Formula  Space group  Functional  Result
Zr3Ni  Cmcm  DFT-r2SCAN  volumetric mass density 6.93 g/cm³; energy relative to competing phases 5 meV/atom; cohesive energy (E_coh) 5.65 eV per atom; total DOS at the Fermi energy 1.11 per eV per atom
Pb7PtI16  P-1  rev-vdW-DF2  volumetric mass density 6.07 g/cm³; energy relative to competing phases 35 meV/atom